Computed values

At the r²SCAN+rVV10 level, amorphous Si46C25N19H10 at 2.580 g/cm³ (remark: a learned potential made the glass; this method failed its lab check; its conductivities tend to be low) shows an Allen-Feldman thermal conductivity at 600 K of 1.30 W/(m K).
According to r²SCAN+rVV10, In$_{31.2}$Ga$_{8.8}$O$_{60}$ glass (remark: a learned potential made the glass; this method failed its lab check; its conductivities tend to be low) has an Allen-Feldman thermal conductivity at 600 K of 0.892 W/(m K).
According to r²SCAN+rVV10, SnGeTeSe glass (atomic ratio Sn:Ge:Te:Se = 13:48:23:16) (remark: a learned potential made the glass; this method failed its lab check; its conductivities tend to be low) has an Allen-Feldman thermal conductivity at 600 K of 0.199 W/(m K).
At the r²SCAN+rVV10 level, a-(ZrO<sub>2</sub>)<sub>0.757</sub>(Lu<sub>2</sub>O<sub>3</sub>)<sub>0.107</sub>(La<sub>2</sub>O<sub>3</sub>)<sub>0.077</sub>(HfO<sub>2</sub>)<sub>0.059</sub> (remark: a learned potential made the glass; this method failed its lab check; its conductivities tend to be low) shows an Allen-Feldman thermal conductivity at 600 K of 0.989 W/(m K).